DFT results

Calculations on Si(110), with one H on each top Si atom, after adsorbing 6.4 H per nm² (1.25 nm² cell) with RPBE//r²SCAN+rVV10 (remark: a rebuilt layer, which a real surface needn't reach; r2SCAN+rVV10 missed its lab check on level shifts) yield a vacuum-level shift ΔE_vac from the unmodified surface, with the slab-interior potential as reference of 0.05 eV.

With r²SCAN+rVV10, we obtain for the surface of amorphous HfO2, initially clean, on which O atoms at an areal density of 2.5 nm⁻² have each been replaced with 2 Br (A = 1.20 nm² per surface cell) (remark: a rebuilt layer, which a real surface needn't reach; one patch of a glass that a learned potential made) a vacuum-level shift ΔE_vac from the unmodified surface, with the slab-interior potential as reference of 0.39 eV.